First-principles data

DFT-r2SCAN predicts that polar orthorhombic (Pca21) ZrO2 with Gd on 3.12% of the cation sites, Ga on 3.12% of the cation sites and compensating vacancies on 1.56% of the O sites (stress-free, one quasi-random Zr30GdGaO63 cell, lowest unconstrained path found for polarization reversal in 32 formula units) (remark: not checked against measurements; its saddle is one of uniform reversal) has a ferroelectric switching energy barrier of 20.7 meV per formula unit.
B3LYP-D4/C-PCM gives GeCl2(OH)-OGeH3 dissolved in water (unreacted, with the bond to be attacked shown as a dash) a Ge–O distance to the leaving group of 1.736 Å.